Calculated properties

Formula, Symmetry, Case, Theory, Remark, Result
N_O in amorphous In-Ga-Zn-O (In:Ga:Zn = 5:1:6), -, "replacing O that had bonds to Zn (2.02 and 2.24 Å) and In (2.14 and 2.36 Å), n-type limit (EF at CBM), ½N2 and ½O2 reservoirs", HISS, "a learned potential made the glass; not checked against measurements, and a related check on crystals missed; one site in one model", E^f (q = +1) 5.35 eV; E^f (q = -1) 3.99 eV
decomposition of surface-bound HCHO to surface-bound CH2 and oxygen adatom on Cu(111), -, -, harmonic transition-state theory on RPBE//rev-vdW-DF2, "the reactant is unbound in this method, so this means little", base-10 logarithm of the forward reaction rate constant in s⁻¹ at 200 °C -1.4; base-10 logarithm of the forward reaction rate constant in s⁻¹ at 300 °C 1.0; base-10 logarithm of the forward reaction rate constant in s⁻¹ at 400 °C 2.8
aluminum (Al), "Fm-3m, no. 225", "(111) cleavage through a layer of substitutional Ag on Al sites, 1 Ag per 4 primitive in-plane unit cells (planar density 3.63 × 10¹⁴ cm⁻²), electrically neutral cell, fracture plane between layers initially 2.30 Å apart", r2SCAN, -, cohesive stress at a rigid separation of 0.25 Å 10.1 GPa; cohesive stress at a rigid separation of 0.45 Å 12.2 GPa; cohesive stress at a rigid separation of 0.65 Å 11.5 GPa; cohesive stress at a rigid separation of 0.9 Å 9.21 GPa; cohesive stress at a rigid separation of 1.4 Å 5.28 GPa; cohesive stress at a rigid separation of 2.2 Å 2.24 GPa
gaseous Ti(SiMe3)Cl3, -, name: trichloro(trimethylsilyl)titanium, binary-encounter-Bethe (BEB) theory on Hartree-Fock orbitals with an ωB97M-V threshold, not checked against measurements; Hartree-Fock's electronic state may differ from DFT's, ionization rate constant Kiz for Maxwellian electrons at Te = 2 eV 4.2e-16 m³/s; ionization rate constant Kiz for Maxwellian electrons at Te = 3 eV 3.8e-15 m³/s; ionization rate constant Kiz for Maxwellian electrons at Te = 5 eV 2.8e-14 m³/s; ionization rate constant Kiz for Maxwellian electrons at Te = 10 eV 1.6e-13 m³/s